Simulation summary

Cl<sub>5</sub>Cs<sub>2</sub>Tl<sub>3</sub> (space group #12), (010)-oriented surface, thickness t = 6.8 Å by DFT-r2SCAN -> electron affinity χ 1.60 eV
AlPtTcTi (space group #216), neutral titanium on the platinum site, 32-atom simulation cell by SCAN -> computed electronic gap between occupied and empty levels 0.103 eV
InMg<sub>2</sub>Rh<sub>3</sub> (space group #65), neutral magnesium on the rhodium site (next to 4 In and 4 Mg), 54-atom supercell, elemental reference states by PET-MAD-S 1.6 (machine-learned potential) -> defect formation energy 0.62 eV
Ga<sub>2</sub>In<sub>6</sub>S<sub>2</sub>Se<sub>3</sub>Te<sub>3</sub> (space group #8) by PBE0-1/3 -> computed band gap 1.85 eV
AlCo<sub>6</sub>Mg<sub>3</sub>Si<sub>2</sub> (space group #71) by DFT-HSE06 -> S-wave velocity of the polycrystalline material 4.620 km s⁻¹, Debye temperature from elastic constants 676.2 K
Ta2Si (space group I4/mcm), Be substituting for Si, 6.25% Be by HISS -> near-Fermi-level density of states (DOS, window half-width ≈ 0.4 eV) 0.377 states/eV per atom
GaIn<sub>3</sub>S<sub>4</sub> (space group #6), neutral indium vacancy (site 1 of 3), 32-atom simulation cell by DFT-PBEsol -> cell spin magnetic moment 1 μ_B, largest on-site spin moment 0.418 μ_B
Cu<sub>4</sub>Ge<sub>2</sub>Mn<sub>3</sub> (space group #189), (10-10)-oriented surface, thickness t = 6.0 Å by DFT-r2SCAN -> near-Fermi-level density of states (DOS, window half-width ≈ 0.2 eV) 0.453 states/eV per atom, electron spin polarization in an energy window around E<sub>F</sub> -22.86 %, largest on-site spin moment 4.055 μ_B